First-principles data

Crystal, Space group, Method, Formation energy [eV per atom]
GaAl4N5, "Immm, #71", r2SCAN+D3(BJ)-ATM, -1.25
Pb2ZnSnTe4, R-3m, PBEsol, -0.27
ScAs3Se2Te4, "R3m, #160", BEEF-vdW, -0.36
CuPS4, "P-1, #2", HSE06+D3(BJ), -0.24